DFT results

[DFT (LDA)] hexagonal ScIr2Al3 in P6/mmm, No. 191: ΔEf = -0.75 eV per atom
[DFT-r2SCAN] Ga4Al2N5Sb in P3m1: ΔEf = -0.59 eV per atom
[PET-OMAD-S (machine-learned potential)] cubic NaCaCdP in F-43m, No. 216: ΔEf = -0.39 eV per atom
[DFT-PBEsol] cubic SnF3 in Fm-3m, No. 225: ΔEf = -2.41 eV per atom
[r2SCAN+rVV10] tetragonal Fe8In in I4/mmm, No. 139: ΔEf = 0.07 eV per atom
[DFT (LDA)] tetragonal TiVAl6 in P4/mmm, No. 123: ΔEf = -0.35 eV per atom
[PET-MAD-S 1.6 (machine-learned potential)] trigonal Sr3S2Se in P-3m1, No. 164: ΔEf = -2.47 eV per atom
[PET-OMat-S (machine-learned potential)] MgCdSe2 in P-4m2: ΔEf = -0.94 eV per atom
[DFT-PBEsol] MnSn4 in Fmmm: ΔEf = 0.02 eV per atom
[RPA@r2SCAN] TiNb2 in Cmmm: ΔEf = 0.06 eV per atom
[SevenNet-0 (machine-learned potential)] orthorhombic NbRu2CN2 in Amm2, No. 38: ΔEf = 0.02 eV per atom
[PET-OMAD-S (machine-learned potential)] orthorhombic PdAg in Pmma, No. 51: ΔEf = -0.01 eV per atom
[r2SCAN+D4] orthorhombic In4Ga2P3Sb3 in Pmm2, No. 25: ΔEf = -0.25 eV per atom
[MACE-MPA-0 (machine-learned potential)] BaSrBi2O2Te3 in Cm: ΔEf = -1.46 eV per atom
[RPA@r2SCAN] tetragonal ZrNi2Si2 in I4/mmm, No. 139: ΔEf = -0.75 eV per atom
[PBEsol+D3] Ga3AlP3As in Pmm2 (remark: doubtful: it includes the strain energy of another functional's geometry): ΔEf = -0.40 eV per atom
[optB88-vdW] trigonal Li2TiF6 (lithium hexafluorotitanate) in P-31m, No. 162 (remark: doubtful: it includes the strain energy of another functional's geometry): ΔEf = -3.46 eV per atom
[DFT-PBEsol] monoclinic Cs2Na3AgF6 in C2, No. 5: ΔEf = -2.37 eV per atom
[DFT-r2SCAN] SrSiF6 in Fm-3m: ΔEf = -3.77 eV per atom
[DFT-r2SCAN] trigonal SrCd2N2 in P-3m1, No. 164: ΔEf = -0.12 eV per atom
[r2SCAN+rVV10] orthorhombic Ba3GeO in Imma, No. 74: ΔEf = -1.56 eV per atom
[DFT-PBEsol] InMnVH6 in P312: ΔEf = 0.12 eV per atom
[DFT-r2SCAN] tetragonal Mg2NbCu3 in P4/mmm, No. 123: ΔEf = 0.01 eV per atom
[rVV10] orthorhombic V2FeNi9 in Immm, No. 71 (remark: doubtful: it includes the strain energy of another functional's geometry): ΔEf = -0.15 eV per atom